Task: estimate the SG4 result for monoclinic B3NPAs(010) surface in Cm, no. 8 (5.9 Å slab).
Answer: ionization potential (IP) 5.51 eV

Task: estimate the HSE06 result for orthorhombic VRh2(001) surface in Pnma, no. 62 (15.3 Å slab).
Answer: electronic DOS in a window of about ±0.2 eV centered on the Fermi energy 0.552 states/eV per atom

Task: estimate the MS-PBEl result for tetragonal MoIr2Al(110) surface in P4/mmm, no. 123 (4.0 Å slab).
Answer: electronic DOS in a window of about ±0.2 eV centered on the Fermi energy 0.920 states/eV per atom

Task: estimate the WC result for orthorhombic NaCdAs in Pnma, no. 62.
Answer: formation energy from the elements -0.41 eV per atom

Task: estimate the HSE12s result for monoclinic Pd4AgO8(110) surface in C2/m, no. 12 (10.4 Å slab) (remark: doubtful: it includes the strain energy of another functional's geometry).
Answer: surface energy per unit area 1.05 J m-2

Task: estimate the HSE06 result for the Sn_Zn defect in tetragonal AuCu3Zn4 in P4/mmm, no. 123 (site fraction 1/16) (remark: doubtful: it relaxed to a cell whose proportions differ from the given one's by over 8%).
Answer: substitutional energy 0.57 eV

Task: estimate the HSE06 result for monoclinic ScBiS3 in P21/m, no. 11.
Answer: a-axis length 6.387 Å, lattice constant b 3.831 Å, c lattice constant 11.22 Å, volumetric mass density 4.450 g/cc, mean nearest-neighbour distance 2.573 Å and interaxial angle β in the conventional cell 107.9 °

Q: What does r²SCAN+rVV10 give for the C_i^{×} defect in orthorhombic Co2HfCSi in Cmcm, no. 63 (supercell size: 30 atoms)?
A: The electronic DOS in a window of about ±0.4 eV centered on the Fermi energy is 0.615 states/eV per atom.

Task: estimate the r²SCAN+rVV10 result for Sr2Pd4ZnP3 in P-4m2.
Answer: electronic DOS in a window of about ±0.4 eV centered on the Fermi energy 0.442 states/eV per atom

Task: estimate the mBJ result for the Si_As defect (site 1 of 2) in monoclinic ordered AlAs0.4Sb0.6 in Cm, no. 8 (site fraction 1/6).
Answer: calculated max. energy gap near EF 1.632 eV and calculated E_gap (HOMO-LUMO) 0.000 eV

Q: What does PET-OMAD-S+D3(BJ) (machine-learned potential) give for rhombohedral Ba2SrV2O8 in R-3m, no. 166?
A: The atomic volume is 14.7 Å^3/atom.

Task: estimate the r²SCAN result for the Pt_Cu defect in cubic TiCu2Ga in Fm-3m, no. 225 (site fraction 1/16).
Answer: substitutional energy -1.37 eV

Q: What does PBEsol give for monoclinic Bi4Se4ICl3 in Pm, no. 6?
A: The atomic volume is 29.6 Å^3/atom.

Task: estimate the PET-OMAD-S (machine-learned potential) result for trigonal YHf2N3 in P-3m1, no. 164.
Answer: formation energy from the elements -1.97 eV per atom

Task: estimate the HSE06 result for the Cd_Hg defect in wurtzstannite Cu2HgGeS4 (site fraction 1/4).
Answer: calculated max. energy gap near EF 1.336 eV and calculated E_gap (HOMO-LUMO) 1.336 eV
As measured, undoped Cu2HgGeS4 (high-temperature orthorhombic, Pmn21) has a band gap of 1.6 eV.

Q: What does PBEsol give for monoclinic Ti2TaAl9(100) surface in C2/m, no. 12 (6.8 Å slab)?
A: The electronic DOS in a window of about ±0.2 eV centered on the Fermi energy is 0.831 states/eV per atom.